Calculated properties

[r2SCAN+rVV10 with HSE06 band edges] hexagonal Co(10-11)/CaO2(001) interface (remark: this method failed a lab check: a barrier's change between two metals on one substrate): n-type Schottky barrier height = 4.33 eV, p-type Schottky barrier height = 0.78 eV